DFT results

Calculations on Ba2MgAs2 (Cmc21) with r²SCAN+rVV10 and r²SCAN (remark: signs depend on the cell's orientation) yield an e15 of -0.04 C m⁻², an e24 of -0.35 C m⁻², an e31 of 0.03 C m⁻², an e32 of -0.33 C m⁻² and an e33 of 0.40 C m⁻².
With r²SCAN+U and HSE06, we obtain for tetragonal bismuth cobaltite (remark: signs depend on the cell's orientation) an e15 of 3.86 C m⁻², an e31 of 1.44 C m⁻² and an e33 of 1.67 C m⁻².
Calculations on LiMnO4·3H2O (P63mc) with r²SCAN+rVV10 and r²SCAN (remark: signs depend on the cell's orientation) yield an e15 of -0.06 C m⁻², an e31 of 0.03 C m⁻² and an e33 of 0.04 C m⁻².
With r²SCAN+U+rVV10 and HSE06, we obtain for CoW2Cl10 (Cc, No. 9) (remark: signs depend on the cell's orientation) an e31 of -0.01 C m⁻², an e32 of -0.01 C m⁻², an e33 of 0.00 C m⁻² and an e35 of 0.00 C m⁻².
Calculations on Zr2Pd2AlSb (I-42d, No. 122) with r2SCAN (remark: signs depend on the cell's orientation) yield an e14 of -0.30 C m⁻² and an e36 of -0.26 C m⁻².
With r2SCAN, we obtain for ZnInGaSe2S2 (C2, No. 5) (remark: signs depend on the cell's orientation) an e14 of -0.07 C m⁻², an e16 of -0.17 C m⁻², an e21 of -0.23 C m⁻², an e22 of -0.01 C m⁻², an e23 of 0.17 C m⁻² and an e25 of -0.05 C m⁻².
Calculations on Eu2GeSe4 (P2_1, No. 4) with PBEsol+U (remark: signs depend on the cell's orientation) yield an e14 of 0.01 C m⁻², an e16 of -0.07 C m⁻², an e21 of -0.10 C m⁻², an e22 of -0.62 C m⁻², an e23 of -0.06 C m⁻² and an e25 of 0.05 C m⁻².
With r2SCAN, we obtain for MgSnN2 (I-42d) (remark: signs depend on the cell's orientation) an e14 of 0.55 C m⁻² and an e36 of 0.64 C m⁻².
Calculations on MgMnTeO6 (P312) with r²SCAN+U and HSE06 (remark: signs depend on the cell's orientation) yield an e14 of 0.15 C m⁻² and an e22 of -0.18 C m⁻².
With r2SCAN, we obtain for Sc3InS6 (R3, No. 146) (remark: signs depend on the cell's orientation) an e11 of 0.06 C m⁻², an e14 of -0.06 C m⁻², an e15 of 0.12 C m⁻², an e22 of 0.07 C m⁻², an e31 of 0.19 C m⁻² and an e33 of -0.09 C m⁻².
Calculations on AgSO3F (silver fluorosulfate) (P2_1, No. 4) with r2SCAN (remark: signs depend on the cell's orientation) yield an e14 of 0.02 C m⁻², an e16 of 0.04 C m⁻², an e21 of 0.04 C m⁻², an e22 of 0.03 C m⁻², an e23 of -0.05 C m⁻² and an e25 of 0.01 C m⁻².
With r²SCAN+rVV10 and r²SCAN, we obtain for MgGaAlTe2Se2 (P1, No. 1) (remark: signs depend on the cell's orientation) an e11 of -0.04 C m⁻², an e12 of -0.01 C m⁻², an e13 of -0.05 C m⁻², an e14 of 0.10 C m⁻², an e15 of 0.02 C m⁻² and an e16 of -0.01 C m⁻².
With r2SCAN, we obtain for TaCoGe (F-43m) (remark: signs depend on the cell's orientation) an e14 of -0.25 C m⁻².
With r²SCAN+U and HSE06, we obtain for Al3CrO6 (Pc, No. 7) (remark: signs depend on the cell's orientation) an e11 of 0.38 C m⁻², an e12 of 0.38 C m⁻², an e13 of 0.02 C m⁻², an e15 of 0.07 C m⁻², an e24 of -0.05 C m⁻² and an e26 of 0.32 C m⁻².
With r²SCAN+U and HSE06, we obtain for Mn2FeWO6 (P1, No. 1) (remark: signs depend on the cell's orientation) an e21 of 0.43 C m⁻², an e22 of -0.19 C m⁻², an e23 of 0.22 C m⁻², an e24 of -0.43 C m⁻², an e25 of -0.15 C m⁻² and an e26 of 0.27 C m⁻².
Calculations on Y2Ag2Se3S (Cm) with r2SCAN (remark: signs depend on the cell's orientation) yield an e11 of 0.14 C m⁻², an e12 of -0.03 C m⁻², an e13 of -0.02 C m⁻², an e15 of -0.10 C m⁻², an e24 of 0.01 C m⁻² and an e26 of -0.06 C m⁻².
Calculations on CuMgInTe3 (Cm, No. 8) with r²SCAN+rVV10 and r²SCAN (remark: signs depend on the cell's orientation) yield an e31 of 0.02 C m⁻², an e32 of 0.03 C m⁻², an e33 of -0.06 C m⁻² and an e35 of -0.04 C m⁻².
Calculations on GeO (P212121) with r2SCAN (remark: signs depend on the cell's orientation) yield an e14 of -0.15 C m⁻², an e25 of -0.48 C m⁻² and an e36 of -0.09 C m⁻².
Calculations on KB21H18 (C2) with r2SCAN (remark: signs depend on the cell's orientation) yield an e14 of -0.01 C m⁻², an e16 of -0.04 C m⁻², an e21 of -0.04 C m⁻², an e22 of -0.04 C m⁻², an e23 of -0.01 C m⁻² and an e25 of 0.03 C m⁻².
With r2SCAN, we obtain for ZrNbO4F (P222_1, No. 17) (remark: signs depend on the cell's orientation) an e14 of -0.07 C m⁻², an e25 of 0.03 C m⁻² and an e36 of -0.08 C m⁻².
With r²SCAN+rVV10 and r²SCAN, we obtain for SnH5C2PO3 (Cc, No. 9) (remark: signs depend on the cell's orientation) an e11 of 0.22 C m⁻², an e12 of 0.00 C m⁻², an e13 of 0.19 C m⁻², an e15 of -0.08 C m⁻², an e24 of 0.01 C m⁻² and an e26 of -0.05 C m⁻².
Calculations on GaAlSb2 (P-4m2, No. 115) with r²SCAN+rVV10 and r²SCAN (remark: signs depend on the cell's orientation) yield an e15 of 0.15 C m⁻² and an e31 of 0.14 C m⁻².
With r2SCAN, we obtain for SrZn(AsO4)(OH) (P2_12_12_1, No. 19) (remark: signs depend on the cell's orientation) an e14 of -0.26 C m⁻², an e25 of -0.09 C m⁻² and an e36 of -0.19 C m⁻².
With r²SCAN+U and HSE06, we obtain for CaLaFeMoO6 (Pc) (remark: signs depend on the cell's orientation) an e11 of 0.24 C m⁻², an e12 of -0.32 C m⁻², an e13 of -0.09 C m⁻², an e15 of -0.14 C m⁻², an e24 of 0.07 C m⁻² and an e26 of -0.06 C m⁻².